tetragonal GeO2, Si_Ge-F_O, charge +1, C2v symmetry, atom: the defect's F, with 2 Ge, 1 Si and 1 O as neighbours / r2SCAN / on-site force constant along the stiffest axis (all other atoms fixed): 11.7 eV/Å² / self-force constant along the middle principal axis with the rest of the lattice frozen: 8.74 eV/Å² / self-force constant along the softest principal axis with the rest of the lattice frozen: 5.52 eV/Å²
m-HfO2, Va_Hf-Si_Hf, charge -3, C1 symmetry, atom: the defect's Si, with 4 O and 1 Hf as neighbours / r2SCAN / on-site force constant along the stiffest axis (all other atoms fixed): 60.5 eV/Å² / self-force constant along the middle principal axis with the rest of the lattice frozen: 46.3 eV/Å² / self-force constant along the softest principal axis with the rest of the lattice frozen: 26.2 eV/Å²